* HfZrO4 [Pc], La on Zr's site, polar orthorhombic phase, Hf and Zr in alternate (001) planes, charge +2, spin 3/2, about C1 symmetry: DD-PBE0 on HSE06 geometries (remark: a lower, rearranged state exists; the ground state is unsure; the defect's images may have set the spin's place) total spin-up minus spin-down population of the Hf atoms -0.04 electrons, total spin-up minus spin-down population of the La atoms 0.04 electrons, total spin-up minus spin-down population of the O atoms 3.05 electrons, total spin-up minus spin-down population of the Zr atoms -0.06 electrons
* HBr adsorbed on bare Rh(111), coverage 1.01 per nm², intact: r2SCAN+rVV10 (remark: this method missed its lab check; at best metastable, as a reacted form is lower in r2SCAN+rVV10) Ead (negative values indicate attraction to the surface) -0.57 eV
* gaseous Ru(O2CH)2⁻, doublet, anion of: bis(formato)ruthenium: ωB97X-D3(BJ) (remark: a ground state's spin is unsure) Ru–O interatomic distance (central atom to ligand) 2.160 angstrom, smallest O–Ru–O bond angle 61 degrees, largest oxygen–ruthenium–oxygen bond angle 180 degrees
* Si(100)-(2×1), with one H on each dimer atom, reaction Ru(chd)(CO)3 → Ru(chd)(CO)2* + CO (Ru(chd)(CO)3 = tricarbonyl(1,3-cyclohexadiene)ruthenium), 1.18 nm² cell, gas at 10 Pa: transition-state theory on rev-vdW-DF2//r2SCAN+rVV10 (remark: this method missed its lab check on sticking probabilities) log10 of the net rate per site in s⁻¹ at 150 °C, ignoring competing reactions -12.8, log10 of the net rate per site in s⁻¹ at 250 °C, ignoring competing reactions -10.4, log10 of the net rate per site in s⁻¹ at 350 °C, ignoring competing reactions -8.7, log10 of the net rate per site in s⁻¹ at 450 °C, ignoring competing reactions -7.5
* ceria (CeO2) [Fm-3m], As interstitial defect: DD-RSH-CAM (remark: a lower state may be missing; r2SCAN misplaces the host's 4f levels; this method missed its lab check) E(3+/2+) - E_VBM 3.32 eV, E_CBM - E(3+/2+) 1.82 eV, E(2+/0) - E_VBM 3.62 eV, E_CBM - E(2+/0) 1.52 eV, E(0/-) - E_VBM 3.68 eV, E_CBM - E(0/-) 1.45 eV
* hexagonal TaSi2 [P6_222], Cu substituting for Ta: RPBE on r2SCAN geometries (remark: not checked against measurements) defect formation energy of dissolved Cu, chemical potentials fixed by bulk Cu and bulk Ta 2.99 eV
* clean Mo(110), reaction SiMe3(NHSiMe3) → hmds* + H* (by N-H scission; SiMe3(NHSiMe3) = hexamethyldisilazane), 1.12 nm² surface unit cell: RPBE//r2SCAN+rVV10 (remark: not checked against measurements) reaction energy from the separated reactants to the adsorbed products 0.99 eV
* vacancy-compensated Al-doped HfO2 (monoclinic, P21/c) with 12.5% Al on cation sites and 3.12% vacancies on O sites, on a (001) polar-phase template at -2% epitaxial strain, in its own energetically favored orientation, one Hf28Al4O62 quasirandom configuration: r2SCAN+rVV10 (remark: not checked against measurements) min(apc, bpc, cpc) 4.874 angstrom, intermediate-length cell edge in the pseudocubic setting 5.143 angstrom, longest pseudocubic axis 5.247 angstrom
* layered hexagonal (held flat) AlN with Ca on 8.33% of the cation sites and Ge on 8.33% of the cation sites, stress-free, one quasi-random Al40Ca4Ge4N48 cell: LDA (remark: not checked against measurements) unit-cell parameter a 3.337 angstrom, cell length c 4.184 angstrom
* amorphous SiO2 surface at a coverage of 4.1 OH per nm², adsorbed product of the step O-SiH2I* + H2O → O-SiH2(OH)* + HI (earlier: SiH2I2 binds at O-H and loses I as HI), adsorbed at a surface density of 0.69 × 10¹⁴ per cm²: r2SCAN on r2SCAN+rVV10 geometries (remark: one small patch, and a learned potential made the glass; the surface is metastable, as it has a lower form; the product may have lower forms) vacuum level with the adsorbate relative to that of the adsorbate-free surface -0.10 eV
* a-InGaZnO (In:Ga:Zn = 4:1:1), O atom (bonded to 4 In; 3.77 Å from the defect) at an O vacancy (charge +2; the missing O was bonded to 4 In; nearest metals In at 2.3 Å, In at 2.3 Å, In at 2.5 Å, In at 2.6 Å and Ga at 3.7 Å): r2SCAN (remark: not checked against measurements; a learned potential made the glass; without the cell's charged background, about 0.2 eV higher per unit of positive charge; with the core hole its sign may differ) O 1s BE shift (initial state only) vs. mean O BE of the defect-free film 0.42 eV, change in the atom's initial-state O 1s binding energy on introducing the defect 0.18 eV
* gas-phase dissociative electron attachment e⁻ + Mo(EtCp)(CO)(NO) → Mo(CO)(NO) + EtCp⁻: B2GP-PLYP-D3(BJ)//ωB97X-D3(BJ) (remark: not checked against measurements; the double hybrid and the other functionals disagree; a ground state's spin is unsure; spin-contaminated) thermochemical reaction threshold ΔE(0 K) 3.96 eV